DFT results

(110)-oriented GaSb surface, film thickness 13.0 Å / DFT-PBEsol / electron affinity χ 4.1 eV; vs experimental value: electron affinity 4.06 eV (single crystal, (110) face, photoelectric threshold minus gap)
beta-MoSi2 in P6222, (0001) surface, 11.0 Å film / DFT-PBE / mean nearest-neighbour distance 2.509 angstrom / film thickness measured between the outermost atomic centers 8.902 angstrom / closest atom–atom distance 2.454 angstrom
gamma-InSe in R3m, sheet, 1 layer / r2SCAN+D3(BJ) / ionization potential (IP) 6.2 eV
(100)-oriented GaZr2 surface in No. 140, film thickness 6.6 Å / DFT (r2SCAN) / WF 3.2 eV
simple cubic Se / DFT (LDA) / near-Fermi-level density of states (DOS, window half-width ≈ 0.4 eV) 0.479 states/eV per atom
NbTa2N3 in No. 190, Zr_Ta center (6-fold site), substituted fraction x = 1/12 / DFT (r2SCAN) / near-Fermi-level density of states (DOS, window half-width ≈ 0.4 eV) 0.092 states/eV per atom
CdAs2O6 in P-31m, (11-20) surface, 4.9 Å film / DFT-PBEsol / calculated VBM–CBM gap 2.3 eV
Mg2AlNbO6 in R3 / PBE0@PBE / calculated widest gap in the density of states around EF 6.739 eV / calculated energy gap between occupied and unoccupied states 6.739 eV
HfTi3Si8 in C222 / r2SCAN+SOC / near-Fermi-level density of states (DOS, window half-width ≈ 0.4 eV) 0.339 states/eV per atom
TaNbC2 in P-6m2, (11-20) surface, 6.0 Å film / DFT-PBEsol / WF 3.8 eV
Sc2LuF9 in No. 65, Bi_Sc center, substituted fraction x = 1/4 / DFT-PBEsol / unit cell dimension a 5.936 angstrom / cell length b 17.67 angstrom / unit-cell edge length c 4.193 angstrom / mean distance between the dopant and its 6 nearest neighbours 2.228 angstrom / relative change in volume per atom 6.132 %
ordered In0.5Al0.5N, (11-20)-oriented slab, ca. 8 Å thick, in the ordered crystal's own setting, outermost In sites occupied by Y / hybrid DFT (HSE06) / electron affinity χ 1.8 eV
ordered Sn0.25Ge0.625Si0.125 in No. 156, neutral V_Ge center (site 1 of 5), 32-atom supercell at -2.4% (0001) epitaxial strain / DFT-PBEsol / average outward movement of the atoms coordinating the defect site -0.593 angstrom / largest host-atom relaxation distance 1.977 angstrom
(11-20)-oriented NiRuSi4 surface in No. 166, film thickness 7.7 Å / DFT-PBE / calculated VBM–CBM gap 0.0 eV
(010)-oriented ordered AlP0.75As0.25 surface in No. 8, film thickness 9.8 Å / DFT-PBEsol / ionization potential (IP) 5.6 eV
ScGe2SbTe5 in No. 156, neutral V_Sc center, vs. pure elements, 36 atoms/cell / DFT (LDA) / formation energy 4.4 eV
Ti2CsCP in No. 99 / DFT-PBEsol (remark: doubtful) / C11 123.0 GPa / C12 63.30 GPa / C13 16.22 GPa / C33 62.50 GPa / C44 -0.93 GPa
beta-cristobalite SiO2 in I-42d, (110) surface, 10.6 Å film / PBE0@PBE / ionization potential (IP) 9.9 eV; vs experimental value: SiO2 (amorphous): ionisation energy 9.4 eV
ordered Ta0.5Nb1.5Mo in No. 164 / rSCAN / near-Fermi-level density of states (DOS, window half-width ≈ 0.4 eV) 0.829 states/eV per atom
Pt3PdTi4Si4 in No. 215 / AM05 / electron band mass 0.52 m0
willemite-II Si3N4, neutral H_i center, supercell size: 28 atoms, chemical potential limit: N-rich / DFT-PBEsol (remark: doubtful: it includes the strain energy of another functional's geometry) / formation energy 3.0 eV
NiTe2, (10-10)-oriented slab, ~10 Å thick, outermost Te replaced by I / DFT-PBEsol / WF 4.8 eV
Ge3Si2C in No. 156, neutral Si_C center, vs. pure elements, 24 atoms/cell / DFT (LDA) (remark: doubtful: it includes the strain energy of another functional's geometry) / formation energy -2.8 eV
SrH2 in Fm-3m, (111) surface, 6.8 Å film / DFT-PBE / E_surf 0.3 J/m²